Computed values

r2SCAN gives Ga-site Ti in cubic ordered Ga0.75Al0.25P [P-43m, no. 215] (an ordered alloy) a Bader charge of the Ti atom (defect charge +1) of 1.65 e, a Bader charge of the Ti atom (defect charge 0) of 1.53 e and a Bader charge of the Ti atom (defect charge -1) of 1.35 e.